| formula | method | areal energy density of the interface [J m⁻²] |
|---|---|---|
| CdS (0001)–Sb interface | DFT-r2SCAN | 0.53 |
| β-Ga₂O₃ (2̄01)–AgZn interface | DFT-r2SCAN | 0.99 |
| AlGaN₂ (0001̄)–RuAl interface | DFT-r2SCAN | 2.82 |
| Si (100)–Zr₃Si₂ interface, with C segregation | DFT-r2SCAN | 0.70 |
| ZrSi on GaAs(110) | DFT-r2SCAN | 0.24 |
| Si (111)–C₄₉-TiSi₂ interface, with Hf segregation | DFT-r2SCAN | 0.95 |
| Si (111)–LuSi interface, with S segregation | DFT-r2SCAN | 0.27 |
| Co2Si on Ga2AsSb(001) | DFT-r2SCAN | 1.49 |
| GaN (101̄0)–CaGe interface | DFT-r2SCAN | 0.71 |
| H-terminated diamond (100)–LaRh₂ interface | DFT-r2SCAN | 1.38 |
| Si (100)–Ru₂Si interface, with Mg segregation | DFT-r2SCAN | -0.25 |
| SiGe (100)–Pt₃Si interface | DFT-r2SCAN | -0.12 |
| TiSi2 on β-Ga2O3(001) | DFT-r2SCAN | -0.59 |
| GaP (100)–TiRu interface | DFT-r2SCAN | 1.04 |
| Si (110)–Ru interface | DFT-r2SCAN | -0.03 |
| Ti2N on InAlAs2(110) | DFT-r2SCAN | 1.24 |
| Si (111)–PtSn interface | DFT-r2SCAN | 0.23 |
| ZnTe (110)–LaIr₅ interface | DFT-r2SCAN | -0.34 |
| CdS (101̄0)–ZrCr₂ interface | DFT-r2SCAN | 0.18 |
| SiGe (110)–PdIn interface | DFT-r2SCAN | 0.54 |
| ZrCr2 on β-Ga2O3(-201) | DFT-r2SCAN | -3.19 |
| Si (100)–Nb₅Si₃ interface, with Ge segregation | DFT-r2SCAN | 1.55 |
| Hf5Si3 on Si(001), with segregated H | DFT-r2SCAN | 0.91 |
| Si (110)–NiSi interface, with Te segregation | DFT-r2SCAN | 1.41 |
| GaAs (100)–HfB₂ interface | DFT-r2SCAN | 1.66 |
| Si (111)–NiSi₂ interface, with As segregation | DFT-r2SCAN | 0.36 |
| GaN (0001̄)–AuIn₂ interface | DFT-r2SCAN | 1.53 |
| Si (111)–Ru₂B₃ interface | DFT-r2SCAN | 0.89 |
| Ca5Au3 on CdS(10-10) | DFT-r2SCAN | -2.27 |
| α-Ga₂O₃ (0001)–ZrB₁₂ interface | DFT-r2SCAN | -1.20 |
| Si (100)–Ru₂Si interface, with Er segregation | DFT-r2SCAN | -0.50 |
| GaN (0001)–Cd interface | DFT-r2SCAN | 0.96 |